| crystal | space group | theory | T_N used for spin dynamics [K] | maximum spin-wave frequency at 300 K [THz] | linewidth of the highest-frequency magnons at 300 K [THz] |
|---|---|---|---|---|---|
| rhombohedral BiFeO3 | R3c | UppASD on a fit to orders in HSE06 | 702 | 16.0 | 1.2 |